DFT results

GaAl7As4Sb4 (space group R3m, No. 160), neutral gallium-on-antimony antisite (site 1 of 4), 48-atom supercell | PBEsol | average outward breathing displacement of the defect's nearest neighbours: -0.140 Å | maximum change in position of a host atom: 0.196 Å
BeHgGeSe4 (space group I-4), neutral Ge-on-Be antisite, 35-atom cell | r²SCAN | average outward breathing displacement of the defect's nearest neighbours: 0.377 Å | maximum change in position of a host atom: 0.657 Å
Cs2TcF6 (space group P-3m1, No. 164), neutral fluorine vacancy, 27-atom supercell | r²SCAN | average outward breathing displacement of the defect's nearest neighbours: -0.017 Å | maximum change in position of a host atom: 0.277 Å
Ru3Rh2CoAl6 (space group Immm, No. 71), neutral cobalt-on-ruthenium antisite (site 2 of 2), 24-atom supercell | r²SCAN | average outward breathing displacement of the defect's nearest neighbours: -0.016 Å | maximum change in position of a host atom: 0.032 Å
Mg3ZrPd4 (space group P4/mmm, No. 123), neutral palladium-on-magnesium antisite (8-fold site), 32-atom supercell | r²SCAN | average outward breathing displacement of the defect's nearest neighbours: 0.032 Å | maximum change in position of a host atom: 0.074 Å
In4Se3S (space group R3m, No. 160), neutral indium-on-selenium antisite (site 1 of 3), 32-atom supercell | r2SCAN+D3(BJ) | average outward breathing displacement of the defect's nearest neighbours: -0.088 Å | maximum change in position of a host atom: 0.094 Å
Zn2Si3O8 (space group C2/m), neutral Zn vacancy, 26-atom cell | PBEsol | average outward breathing displacement of the defect's nearest neighbours: 0.095 Å | maximum change in position of a host atom: 0.870 Å
ZnN2H4Te (space group P21), neutral H vacancy (site 3 of 4), 32-atom cell | HSE06 | average outward breathing displacement of the defect's nearest neighbours: 0.033 Å | maximum change in position of a host atom: 0.923 Å
O2I (space group P21/c), neutral O vacancy (site 4 of 4), 24-atom cell | r2SCAN+D3(BJ) | average outward breathing displacement of the defect's nearest neighbours: -0.170 Å | maximum change in position of a host atom: 0.175 Å
Ga4Al4Te3Se5 (space group P3m1, No. 156), neutral tellurium vacancy (site 2 of 3), 48-atom supercell | r2SCAN+D3(BJ) | average outward breathing displacement of the defect's nearest neighbours: -0.460 Å | maximum change in position of a host atom: 0.478 Å
ZrMnGa5 (space group P4/mmm, No. 123), neutral zirconium-on-gallium antisite (11-fold site), 28-atom supercell | r²SCAN | average outward breathing displacement of the defect's nearest neighbours: 0.019 Å | maximum change in position of a host atom: 0.155 Å
Ga4PAs3 (space group Amm2, No. 38), neutral phosphorus-on-gallium antisite (next to 2 As and 2 P), 32-atom supercell | r²SCAN | average outward breathing displacement of the defect's nearest neighbours: 0.060 Å | maximum change in position of a host atom: 0.088 Å
Fr2RuF6 (space group P-3m1, No. 164), neutral francium vacancy, 27-atom supercell | r²SCAN | average outward breathing displacement of the defect's nearest neighbours: 0.048 Å | maximum change in position of a host atom: 0.150 Å
AgCu2I4 (space group P-42m, No. 111), neutral copper vacancy, 28-atom supercell | r²SCAN | average outward breathing displacement of the defect's nearest neighbours: 0.024 Å | maximum change in position of a host atom: 0.081 Å
TiMoCN (space group P-3m1, No. 164), neutral titanium vacancy (next to 6 C), 32-atom supercell | r²SCAN | average outward breathing displacement of the defect's nearest neighbours: 0.054 Å | maximum change in position of a host atom: 0.068 Å
Ta4Ir5Zn (space group P4/mmm, No. 123), neutral zinc vacancy, 40-atom supercell | r²SCAN | average outward breathing displacement of the defect's nearest neighbours: -0.045 Å | maximum change in position of a host atom: 0.174 Å